Simulation summary

At the DFT-r2SCAN level, rubidium rhodium phosphide (RbRh2P2) (No. 139) (element: Rh) shows an avg. screening shift (Rh 3d5/2) of 0.27 eV. According to DFT-r2SCAN, B2 SmRh has an avg. screening shift (Rh 3d5/2) of 0.22 eV.